Compound, Symmetry, System, Theory, Remark, Result
amorphous InGaZnO₄ surface with OH at an areal density of 6.9 nm⁻², -, "Sn atom (in C4H12N2Sn; bonded to 2 N, and to 2 O of the surface) of the adsorbed product of the step O-H* + O-Sn(NMe2)3* → (O)2Sn(NMe2)2* + HNMe2 (earlier: Sn(NMe2)4 binds at O-H and loses NMe2 as HNMe2), coverage 0.86 per nm²", PBEsol ΔSCF on r2SCAN+rVV10 geometries, "not checked against measurements; one small patch, and a learned potential made the glass; the surface is metastable, as it has a lower form; the product may have lower forms", Sn 3d5/2 core-level binding-energy shift relative to Sn with 4 N neighbours in gaseous TDMASn -0.65 eV
clean Mo(110) surface, -, "Si atom (bonded to 2 H and 2 N, and to 2 Mo of the surface) of intact adsorbed SiH2(NMe2)2, coverage 0.89 per nm²", RPBE ΔSCF on r2SCAN+rVV10 geometries, not checked against measurements, "core-level Si 2p3/2 binding-energy shift (relative to Si bonded to 2 H and 2 N in gaseous SiH2(NMe2)2, after adding the adsorbate-free surface's work function) -1.24 eV"
gas-phase dissociative ionization e⁻ + Ni(CO)2(CNMe) → Ni(CO)2 + CNMe⁺ + 2 e⁻, -, CNMe: methyl isocyanide, CCSD(T)//ωB97X-D3(BJ), not checked against measurements; some of this molecule's thresholds have a large triples correction, thermodynamic energy threshold E_thr at 0 K 12.93 eV
α-cristobalite SiO2(101) with 4.9 single silanols per nm², -, "reaction O-Si(SiCl3)(OH)2* + H2O → O-Si(OH)3* + SiHCl3 (co-reactant's ligand exchange; following O-H* + Si2Cl6 → O-Si(SiCl3)Cl2* + HCl and then O-Si(SiCl3)Cl2* + H2O → O-Si(SiCl3)Cl(OH)* + HCl and then O-Si(SiCl3)Cl(OH)* + H2O → O-Si(SiCl3)(OH)2* + HCl; the grafted Si is bonded to one O of the surface; SiCl3 = trichlorosilyl), 1.63 nm² cell", r2SCAN+rVV10, this method missed its lab check on barriers; a higher saddle may lie on the way, E_act (adsorbed reactants → TS) 1.10 eV; E_TS relative to the separated reactants 0.32 eV; reverse energy barrier from the product state before desorption 1.89 eV
baddeleyite (zirconium dioxide), -, "W(Zr) defect, charge 0, spin 1, about C1 symmetry, nucleus: O with 1 W at 2.15 Å and 3 Zr at 2.16 to 2.27 Å, 2.15 Å from the atom with the most spin", DD-PBE0 on HSE06 geometries, -, a_iso(¹⁷O) 0.68 MHz; A_dip(¹⁷O) (A∥ = A_iso + 2A_dip) 2.11 MHz; ¹⁷O nuclear quadrupole coupling e²Qq/h -1.96 MHz; net spin within the atom's Voronoi cell 0.062 electrons
boron nitride, F4̄3m, "Be(B)-Be(B) pair, charge -1, spin 1/2, about C2v symmetry, nucleus: Be with 4 N at 1.63 to 1.69 Å, part of the defect, 1.69 Å from the atom with the most spin, mean of 2 alike", HSE06, -, "principal hyperfine value of Be-9, smallest in magnitude 0.05 MHz; principal ⁹Be hyperfine coupling of middle magnitude 4.42 MHz; principal hyperfine value of Be-9, largest in magnitude 5.46 MHz"
"MeOH adsorbed on fluorinated bixbyite In2O3(111), with 10.1 F per nm²", -, "coverage 0.56 per nm², intact", r2SCAN+rVV10, one of several forms of this termination, slab deformation energy 0.26 eV; adsorbate contribution to the deformation energy 0.04 eV; ΔE_int of the deformed adsorbate and slab -1.69 eV; dispersion component of the adsorption energy from the nonlocal correlation functional -0.21 eV; ΔE_ZPE on adsorption 0.09 eV; ω_max of the adsorbate (harmonic) 3500 1/cm
Mo substituting for Al at the (112)[1-10] symmetric tilt grain boundary in θ-CuAl2, -, 1.21 solute atoms per nm², r2SCAN, may include another fault beside the boundary; a lower structure may exist, shortest Mo-Al contact 2.68 Å; shortest Mo-Cu contact 2.77 Å; additional expansion perpendicular to the boundary plane vs. the clean boundary -0.05 Å
Al-on-Mo substitution at the tetragonal-MoSi₂(110)/Ti(0001) coincidence interface, -, "one solute atom per 0.71 nm², matched at 4:9 surface cells, rotated by 0.1°, Ti strained by 2.8% and 2.5%", r2SCAN, "this method missed its lab check; an idealized interface, with no sites tried inside the Ti; the conductor would break within itself first", "change in Griffith work of interfacial separation per solute atom (Rice-Wang, negative if embrittling), solute on the MoSi₂ fracture surface -0.64 eV; ΔW_sep (solute on the MoSi₂ fracture surface) -0.14 J/m2"
InGaZnO₄ (R3m) containing 1.4×10²¹ cm⁻³ of Ge_Zn defects (11.1% of Zn sites), -, "crystal with Ga and Zn in separate layers, periodic array of neutral dopants, at the undoped r2SCAN lattice, site symmetry m, no spin-orbit coupling", r2SCAN, not checked against measurements, "M_rms·V_cell for dopant scattering of electrons (q = 0.73 Å⁻¹, states 1.51 eV from E_c) 62 eV Å³"
BSG dielectric containing four boron atoms per 15 silicon atoms (represented by Si₃₀B₈O₇₂), -, "one N2 molecule, at one cell's lowest site, centred 3.22 Å from the nearest atom of the undisturbed glass, closest contact N to O 3.06 Å", r2SCAN+rVV10, not checked against measurements; the glass is a bond-switching model, "binding energy of the dissolved species in the host (free gas as zero, negative if bound) -0.30 eV; ΔZPE of dissolution 0.02 eV"
cobalt monosilicide, P2₁3, "suspended (110)-oriented film, 0.62 nm in thickness,, 12 atomic layers, both faces Si-terminated and cut 0.58 Å above the next Co/Si layer, with 3.7 F atoms/nm² adsorbed in an ordered layer on the top face, 300 K, current along [001]", RPBE on rescaled r2SCAN geometries, not checked against measurements; functionals differ widely on its moments, "ballistic Landauer conductance per width 2.17 G₀/nm; specific ballistic conductance G_b/A 0.267 ×10¹⁵ S/m²; ratio of ballistic conductance per cross-sectional area to that of the bulk 3.54; bulk-normalized conductivity (CRTA, same τ as bulk) 3.38; majority-spin fraction of the ballistic conductance 66 %; ballistic conductance relative to the clean film along the same crystal direction 0.749"
amorphous Ga-Zn-O with Ga:Zn = 1:2, -, "Zn atom (bonded to 4 O; 3.38 Å from the defect) at interstitial H (charge -1; as H on metal; nearest metals Zn at 1.7 Å, Ga at 1.7 Å, Ga at 2.7 Å, Zn at 2.8 Å and Zn at 3.1 Å)", r2SCAN, "such values missed their lab check; a learned potential made the glass; usually not the lowest form at this charge; the sign means little, as η is near 1", C_Q (e²qQ/h) of ⁶⁷Zn -14.5 MHz; quadrupolar asymmetry parameter η_Q 0.99
interstitial H near the interface of GeO2 on Ge(001), -, "2.5 Å into the Ge from interface 2, bonded to 1 O at charge +1, bonded to 1 Ge at charge -1", HSE06, one site in one model; a metastable level; includes a wider rearrangement of the stack; not converged with the cell's size; its depth differs with its charge; this method missed its lab check; includes rebonding, ΔQ between the relaxed geometries of charge states +1 and 0 18.4 amu^½ Å
rutile GeO2, P42/mnm, "Hg on Ge's site, charge +1, spin 1/2, about D2h symmetry, nucleus: O with 3 Ge at 1.86 to 1.89 Å, 4.38 Å from the atom with the most spin, mean of 2 alike", r2SCAN on HSE06 geometries, in a test radical the isotropic part was over 25% off the all-electron value, a_iso(¹⁷O) -17.0 MHz; A_dip(¹⁷O) (A∥ = A_iso + 2A_dip) -7.45 MHz
the reaction Co(CH3NC(CH3)NCH2)(Me-amd)* → Co(Me-amd)* + CH3NC(CH3)NCH2* on Co/Si-terminated CoSi2(110), -, "Me-amd: N,N'-dimethylacetamidinate", optB88-vdW//rev-vdW-DF2, the same calculation in rev-vdW-DF2 missed its lab check, activation energy from the adsorbed reactant 0.45 eV
Mo(PF₃)* dissociation to Mo* + PF₃* on the Mo/N-terminated (001) surface of β-Mo₂N, -, -, r2SCAN+rVV10//rev-vdW-DF2, the same calculation in rev-vdW-DF2 missed its lab check; further bonds break past the saddle; the top lies below the separated reactants or products, activation energy from the adsorbed reactant 0.20 eV
amorphous phase of In-Ga-Zn-O with 4:1:1 cation stoichiometry, -, "In atom (bonded to 6 O; 3.75 Å from the defect) at an O vacancy (charge +2; the missing O was bonded to 2 In and 1 Ga; nearest metals Ga at 2.2 Å, In at 2.3 Å, In at 2.4 Å, Zn at 3.0 Å and In at 3.0 Å)", r2SCAN, "not checked against measurements; a learned potential made the glass; includes a lasting rearrangement of the glass; without the cell's charged background, about 0.2 eV higher per unit of positive charge; with the core hole its sign may differ", initial-state In 1s core-level shift (CLS) from the mean In binding energy in the defect-free film -0.16 eV; defect-induced initial-state shift in the In 1s binding energy of the same atom 0.01 eV
the reaction MoO2Cl2(g) + 5 Si2Cl6(g) + 2 H2(g) → MoSi2(s) + 8 SiCl4(g) + 2 H2O(g), -, -, r2SCAN+rVV10//rev-vdW-DF2, "this method missed its lab check, putting depositions too far uphill", "ZPE-uncorrected reaction energy (electronic energies only) -3.52 eV; Δ_rG at 200 °C, p_i = 1 bar for every gas -4.19 eV; Δ_rG at 300 °C, p_i = 1 bar for every gas -4.37 eV; Δ_rG at 400 °C, p_i = 1 bar for every gas -4.53 eV"
GaF₃(011̄2) plus one GaF₃ unit, -, "reaction Ga* + F* + HCOOH(g) → Ga(HCOO)* + HF(g) at the added Ga atom (originally bonded to 6 F), 2.01 nm² cell", HSE06-D3(BJ)//r2SCAN+rVV10, not checked against measurements; a state may be metastable, reaction energy ΔE for taking up the ligand -0.65 eV
amorphous Ga-Zn-O with Ga:Zn = 1:1, -, "O atom (bonded to 2 Ga and 2 Zn; 3.50 Å from the defect) at interstitial H (charge -1; as a hydroxyl; nearest metals Zn at 2.3 Å, Zn at 2.5 Å, Zn at 2.6 Å, Zn at 2.6 Å and Ga at 2.8 Å)", LAK on r2SCAN geometries, such values missed their lab check; a learned potential made the glass; metals trap two of the electrons, oxygen-17 quadrupolar coupling C_Q 3.27 MHz
amorphous In-Zn-O with In:Zn = 5:1, -, "O atom (neighbours In at 2.11 Å (which has 4 O), In at 2.15 Å (6 O), In at 2.18 Å (5 O), In at 2.38 Å (6 O)), defect-free, quenched sample 1, 1 eV broadening, energy scale calibrated to ZnO's measured peak", r2SCAN with a full core hole, such values missed their lab check; a learned potential made the glass, onset energy of the oxygen K-edge NEXAFS spectrum at the 0.25 Mb level 531.86 eV; center of gravity of the O K-edge absorption from 528 to 548 eV 538.33 eV; O K-edge NEXAFS peak position (1st of 2) 534.0 eV; energy of the 2nd of 2 maxima in the oxygen K-edge X-ray absorption spectrum 536.5 eV
a shorted capacitor of wurtzite Al0.67Sc0.33N (0001) between Pt(111) electrodes, -, "8 cation planes thick, ordered alloy with zigzag chains of the rarer cation, fcc Pt strained to fit the film, abrupt single-domain model, with Ti in place of the metal of the electrode's first plane at its top interface, polarized toward the top interface", LDA on r2SCAN+rVV10 geometries, not checked against measurements; an electrode reconstructed, out-of-plane internal field E_int in the film (positive if parallel to the polarization) -4.7 MV/cm
reaction CH₂CCH₂* + O* → CH₂CCH* + OH* on the Pt(111) surface, -, -, harmonic transition-state theory on RPBE//rev-vdW-DF2, -, "log10 of the forward rate constant in s⁻¹ at 200 °C, per site at unit coverages 0.6; log10 of the forward rate constant in s⁻¹ at 300 °C, per site at unit coverages 2.7; log10 of the forward rate constant in s⁻¹ at 400 °C, per site at unit coverages 4.3; log10 of the reverse rate constant in s⁻¹ at 300 °C, per site at unit coverages 2.5"
clean Si₀.₂₅Ge₀.₇₅(001)-2×1, -, "band of the symmetric As-H stretch of AsH2 bonded to Si (one mode per cell) at the reacting site after the step AsH3(g) → AsH2* + H* (at the two atoms of one dimer (bare Si and bare Si)), 2.5 nm² cell", r2SCAN+rVV10, not checked against measurements; the product may have lower forms, IR intensity per cell from the dynamic dipole normal to the surface 0.2 km/mol
"fluorinated monoclinic HfO2(-111), with 18.3 F per nm²", -, "C atom (bonded to 3 H and C; C-C 1.52 Å) of intact adsorbed Hf(NEtMe)4, coverage 0.76 per nm²", r2SCAN ΔSCF on r2SCAN+rVV10 geometries, "not checked against measurements; the surface is metastable, as it has a lower form; a bond of the surface opens", BE(C 1s) − BE(C 1s of C bonded to 3 H and one C in Hf(NEtMe)4 gas) 1.67 eV; carbon 1s initial-state core-level shift relative to C bonded to 3 H and C in gaseous Hf(NEtMe)4 2.48 eV; final-state part of the C 1s binding-energy shift vs. C bonded to 3 H and C in gas-phase Hf(NEtMe)4 -0.81 eV
amorphous In-Zn-O with In:Zn = 1:2, -, "O atom (neighbours Zn at 1.89 Å (which has 4 O), Zn at 1.93 Å (3 O), Zn at 2.00 Å (4 O), Zn at 2.24 Å (4 O); 2.97 Å from the defect) at an O vacancy holding one H (charge +1; as H on metal; the missing O was bonded to 4 Zn; nearest metals Zn at 1.9 Å, Zn at 1.9 Å, Zn at 2.4 Å, Zn at 3.1 Å and Zn at 3.2 Å)", HSE06 on r2SCAN geometries, "such values missed their lab check; a learned potential made the glass; the sign means little, as η is near 1", oxygen-17 quadrupolar coupling C_Q 3.82 MHz; quadrupolar asymmetry parameter η_Q 0.98
amorphous In-Ga-O with In:Ga = 1:5, -, "O atom (bonded to 3 Ga; 3.05 Å from the defect) at an O vacancy holding one H (charge +1; as H on metal; the missing O was bonded to 1 In and 2 Ga; nearest metals Ga at 1.7 Å, In at 2.1 Å, Ga at 2.3 Å, Ga at 3.2 Å and Ga at 3.4 Å)", r2SCAN, "not checked against measurements; a learned potential made the glass; without the cell's charged background, about 0.2 eV higher per unit of positive charge; with the core hole its sign may differ", initial-state O 1s core-level shift (CLS) from the mean O binding energy in the defect-free film 0.47 eV; defect-induced initial-state shift in the O 1s binding energy of the same atom 0.31 eV
six-coordinated surface site of ScF₃(100), -, "reaction Sc* + CO(g) → Sc(CO)* at a top Sc atom (originally bonded to 6 F), 1.62 nm² cell", HSE06-D3(BJ)//r2SCAN+rVV10, not checked against measurements; a state may be metastable, reaction energy ΔE for taking up the ligand -0.21 eV
third transition state in the aqueous cleavage of the Si-As bond of SiH2(OH)-AsH2 (a cluster model of arsenic-doped silicon) by F⁻ with NH4⁺, -, "3 further explicit waters, etchant at 1 mol/L, its parts already together, associative path; at this point: H transfer", ωB97M-V/SMD//B3LYP-D4, -, intrinsic atomic orbital partial charge on the central silicon atom 1.43 e; charge of the departing As atom in the intrinsic atomic orbital basis -0.43 e
"MgZnO₂:Al (space group Pmc2₁) with Al substituting 12.5% of Zn, [Al_Zn] = 2.6×10²¹ cm⁻³", -, "ordered alloy, periodic array of neutral dopants, at the undoped r2SCAN lattice, no spin-orbit coupling", LAK on r2SCAN geometries, the same calculation in HSE06 missed its lab check, "increase in the optical gap ΔE_g,opt (undoped host, rigid bands, equal electron density) 1.577 eV; m*_e,opt of the undoped host in the RBA at matched carrier density 0.596 mₑ; bare plasma frequency ω_p of the pristine host under rigid-band n-type doping to the same carrier density 2.47 eV"
Sb_Ni defect at a site 4.0 Å under the (111) surface of ferromagnetically ordered Ni, -, -, rev-vdW-DF2, -, height of Sb relative to the top atomic plane of the clean surface -3.95 Å; Sb off-centering distance 0.07 Å; closest antimony–nickel contact distance 2.52 Å; Bader charge of the antimony atom 0.48 e; ΔM_slab -3.0 μB; maximal displacement magnitude among host atoms 0.16 Å